crystal & symmetry & system & theory & remark & result & observed \\
\hline
NaCaLaBr$_6$ & P3 & - & PBEsol & - & bulk elastic modulus 35 GPa & - \\
HfTiWPd & P4mm & - & SevenNet-0 (machine-learned potential) & - & volume per atom 17 Å^3/atom & - \\
InAl$_3$P$_3$As & Pmm2 & - & HISS & - & calculated VBM–CBM gap 2.3 eV & - \\
ZrSiO4 & F-43m & on the lattice of TiSiO4 & LDA & - & calculated VBM–CBM gap 4.9 eV & unstrained ZrSiO4 (amorphous): band gap = 6.0 eV \\
Pb2SeTe & P4/nmm & +0.8% biaxial strain in the (001) plane & r2SCAN+rVV10 & - & strain energy per atom 1.690 meV per atom; mean in-plane stress (negative in compression) 1.044 GPa & - \\
CdHg$_2$ZnTe$_4$ & Amm2 & - & BEEF-vdW & - & volume per atom 36 Å^3/atom & - \\
HfTiSn2C4 & P3m1 & - & HSE06 & - & volume per atom 15 Å^3/atom & - \\
HgPb$_3$S$_2$Se$_2$ & Pmm2 & - & PET-OMAD-S (machine-learned potential) & - & lowest zone-center optical phonon frequency (negative if imaginary) 16.00 1/cm & - \\
ZrTiNbAu & P4mm & - & PBEsol & - & lowest zone-center optical phonon frequency (negative if imaginary) 107.0 1/cm & - \\
Zr$_6$PtSb$_2$ & P$\bar{6}$2m & +3.6% (11$\bar{2}$0) biaxial strain & r2SCAN+SOC & - & average DOS within approximately ±0.2 eV of the Fermi level 0.716 states/eV per atom; strain energy per atom 33.60 meV per atom; mean in-plane stress (negative in compression) 6.428 GPa & - \\
cesium cyanide (CsCN) & Pmmn & - & TM & doubtful & reciprocal of the direction-averaged inverse hole effective mass 2.243 mₑ & - \\
TiPdAu & I4mm & -0.5% biaxial strain in the (110) plane & HSE06 & without LO-TO splitting & highest phonon wavenumber at q = 0 (without LO–TO splitting) 221 1/cm & - \\